When a neutral Ir vacancy (site 1 of 2) in RuIr2Co (I-4m2) (32-atom cell) is calculated with v2-sregTM, the density of electronic states g(E) within roughly 0.4 eV on either side of the Fermi level is 1.247 states/eV per atom, the spin polarization P close to the Fermi level is 0.51 %, the total spin moment per cell is 14.06 Bohr magnetons and the maximum spin magnetic moment on a single atom is 1.545 Bohr magnetons.
When Zn substituting for Cu (9-fold site) in Sc3Cu4Sn2 (P31m) (1 in 12) is calculated with r²SCAN, the ΔE_sub is -0.39 eV.
We ran PET-MAD-S 1.6 (machine-learned potential) on trigonal Fr2KCl3 (P-3m1) and found that its bulk modulus B_0 is 14 GPa.
We ran PBEsol on SrLaAgZn (Pm) and found that its V/N is 28.1 A^3/atom.